When InGa3As2Sb2 in Pm is calculated with r²SCAN, the average bond length from Ga to its 4 closest atoms is 2.571 Å.
When Ag2InGaTeSe3 in P1 is calculated with HSE06, the average bond length from Ga to its 4 closest atoms is 2.481 Å.